Lu1 O27 Sr26 (Fm-3m) by r2SCAN0 -> average volume per atom 16.7 Å^3/atom
Ge1 La4 Te3 (Cmmm) by r2SCAN+rVV10 -> ρ 6.33 g/cm^3, energy relative to competing phases 3 meV atom⁻¹, E_coh 5.27 eV per atom, DOS at EF 0.42 per eV per atom
In3 K1 Pt1(101) surface (Pnma) by r2SCAN -> r2SCAN E_ads(H₂, molecular) -0.07 eV
As2 Se2 Te1 (C2/m) by an optimally tuned hybrid with spin-orbit coupling -> computed band gap 1.00 eV [experiment: As2 Se2 Te1 (amorphous): optical gap 1.0 eV (298 K, photon energy where absorption coefficient is about 8 cm-1, optical transmission)]
Mo11 Ni1 Si24(1-10) surface (P1), non-spin-polarized by r2SCAN -> γ_surf 1.78 J/m²
B4 Ba2 S13 Sr5(010) surface (C2/c) by r2SCAN+rVV10 -> γ_surf 0.37 J/m²
C1 O2 Sc3 (Immm) by r2SCAN+rVV10 -> particle elongation (Gibbs–Wulff construction) 1.02, flatness of the equilibrium crystal habit 1.082, average surface energy γ_avg of the Wulff particle 1.60 J/m², formation energy of a 5-nanometer particle -2.451 eV per atom, Wadell sphericity of the Wulff polyhedron 0.84
Hf4 N5(001) surface (I4/m) by r2SCAN -> r2SCAN E_ads(H₂, molecular) -0.12 eV
In1 Nb1 O3 (I4₁md) by r2SCAN -> ρ 5.66 g/cm^3, energy relative to competing phases 60 meV atom⁻¹, E_coh 5.74 eV per atom
Y3CuGe3 (C2/m) by r2SCAN -> computed band gap 0.00 eV
Cu15 Te8 (P3m1) by r2SCAN+rVV10 -> bulk modulus B0 62 GPa
O4 Pr2 Sr1 (Pnma) by HSE06 (remark: 4f levels left out) -> computed min. direct gap 4.66 eV